Computed values

1. Rb2Pd3S4 (Fmmm, orthorhombic): r²SCAN electric field gradient Vzz at Rb -2.99 ×10²¹ V/m², Rb quadrupolar asymmetry parameter ηQ 0.06, Rb quadrupolar coupling constant CQ (absolute value) 9.64 MHz, Rb NQR frequency ν_NQR (highest line) 4.82 MHz, electric field gradient Vzz at S -1.74 ×10²¹ V/m², S quadrupolar asymmetry parameter ηQ 0.40
2. RuRhIn2 (P4/mmm, tetragonal): r²SCAN spectral reflectance R(λ) at 450 nm 43 %, spectral reflectance R(λ) at 550 nm 47 %, spectral reflectance R(λ) at 633 nm 49 %, spectral reflectance R(λ) at 650 nm 51 %